Computed values

Calculations on a C atom (in C2H5O; bonded to 2 H, O and C) of reacted EtOH (split into C2H5O (on Hf) and H (on O)) on bare, unpassivated amorphous HfO2 (at a coverage of 0.84/nm²) with PBEsol ΔSCF on r²SCAN+rVV10 geometries (remark: its lab check passed, but had no case like this; one small patch, and a learned potential made the glass; other products may be lower) yield a C 1s core-level binding energy (CLBE, from the surface's pre-adsorption vacuum level, aligned to one measured peak) of 291.62 eV.

With HSE06 ΔSCF on r²SCAN+rVV10 geometries, we obtain for a C atom (in a molecule with no bond to the surface; bonded to 3 H and C; one of 9 alike) of intact adsorbed Ta(NtBu)(NEt2)3 on (0001) face of beta-Si3N4 bearing 6.0 NH2 and 6.0 NH species per square nanometre (at a coverage of 0.67/nm²) (remark: its lab check passed, but had no case like this) a C 1s core-level binding energy (CLBE, from the surface's pre-adsorption vacuum level, aligned to one measured peak) of 289.16 eV.

With RPBE ΔSCF on r²SCAN+rVV10 geometries, we obtain for a C atom (bonded to 3 H and Al) of intact adsorbed AlMe on bare Cu(111) surface (at a coverage of 1.14/nm²) (remark: its lab check passed, but had no case like this; the hole is probably overscreened in this small cell) an E_B(C 1s) (E_F = 0, calibrated to one experimental line) of 283.80 eV.

Calculations on a C atom (in a molecule with no bond to the surface; bonded to 3 H and C; one of 6 alike) of intact adsorbed Mo(NtBu)2(NMe2)2 on SiO2(101) (α-cristobalite, single SiOH: 4.9 nm⁻²) (at a coverage of 0.61/nm²) with PBEsol ΔSCF on r²SCAN+rVV10 geometries (remark: its lab check passed, but had no case like this) yield a C 1s core-level binding energy (CLBE, from the surface's pre-adsorption vacuum level, aligned to one measured peak) of 290.47 eV.

Calculations on a C atom (in C4H10AlO3; bonded to 2 H, C and Al; one of 2 alike) of the adsorbed product of the step O-AlEt2* + O3 → O-AlEt(CH2CH2-OOOH)* (earlier: AlEt3 monomer binds at O-H and loses Et as C2H6) on hydroxylated α-Al2O3(0001), with 15.3 bridging OH per nm² (coverage 0.73 per nm²) with HSE06 ΔSCF on r²SCAN+rVV10 geometries (remark: its lab check passed, but had no case like this; the product may have lower forms) yield a C 1s core-level binding energy (CLBE, from the surface's pre-adsorption vacuum level, aligned to one measured peak) of 287.37 eV.

With HSE06 ΔSCF on r²SCAN+rVV10 geometries, we obtain for a C atom (in C3H7O; bonded to 3 H and C; one of 2 alike) of reacted Ti(OiPr)4 (split into C9H21O3Ti (on O and Zr) and C3H7O (on Zr)) on clean monoclinic ZrO2(-111) slab (at a coverage of 0.56/nm²) (remark: its lab check passed, but had no case like this; other products may be lower) a C 1s core-level binding energy (CLBE, from the surface's pre-adsorption vacuum level, aligned to one measured peak) of 289.44 eV.